Computed values

When a N dopant on an O site in α-Al2O3 in R-3c (charge +2, spin 1/2, about C1 symmetry, nucleus: Al with 6 O at 1.84 to 2.04 Å, 2.88 Å from the atom with the most spin) is calculated with HSE06 (remark: the isotropic part lacks core polarization), the principal ²⁷Al hyperfine value (smallest in size) is 10.9 MHz, the principal ²⁷Al hyperfine value (middle in size) is 11.7 MHz and the principal ²⁷Al hyperfine value (largest in size) is 17.5 MHz. We ran HSE06 on a vacant Al site in AlN (charge -2, spin 1/2, about Cs symmetry, nucleus: Al with 4 N at 1.80 to 1.93 Å, 4.98 Å from the atom with the most spin, mean of 2 alike) (remark: the isotropic part lacks core polarization) and found that its principal ²⁷Al hyperfine value (smallest in size) is -0.27 MHz, its principal ²⁷Al hyperfine value (middle in size) is -1.37 MHz and its principal ²⁷Al hyperfine value (largest in size) is -1.46 MHz.